Simulation summary

| Crystal | System | Theory | Remark | Gibbs free energy of the reactant complex relative to the separated reactants at 25 °C [kJ mol⁻¹] | TS free energy vs. isolated reactants (Ge-O and H-O made, Ge-H and O-O broken, with H transfer) at 25 °C [kJ mol⁻¹] | Free energy of the product complex with respect to the isolated reactants at 25 °C [kJ mol⁻¹] |
|---|---|---|---|---|---|---|
| the aqueous oxidation of the Ge-H bond of GeH(SiH3)2-H (a cluster model of SiGe) by H2O2 with F⁻ | 3 further explicit waters, etchant at 1 mol/L, its parts already together, one-step oxidation | LC-ωPBE-D3(BJ)/SMD//B3LYP-D4 | this method missed its lab check | 20.9 | 187.4 | -328.7 |